First-principles data

## La2Pd5PtSi (Cm)
N12 results
remark: doubtful: it includes the strain energy of another functional's geometry
formation energy from the elements: -0.93 eV atom⁻¹

## BaY3Ru (P6_3/mmc)
r2SCAN+rVV10+SOC results
remark: doubtful: it includes the strain energy of another functional's geometry
formation energy from the elements: -0.17 eV atom⁻¹

## Fe4Sb4SeS3 (P1)
MACE-MPA-0 (machine-learned potential) results
formation energy from the elements: -0.33 eV atom⁻¹

## Mg2ZnCdS3Se (Amm2)
rSCAN results
formation energy from the elements: -1.20 eV atom⁻¹